Computed values

formula	system	theory	electronic permittivity
CdCl2-type nickel dichloride	using the Hubbard-U-corrected r2SCAN-rVV10 structure	r2SCAN+U+rVV10 with independent particles and r2SCAN+U+rVV10's gap	4.03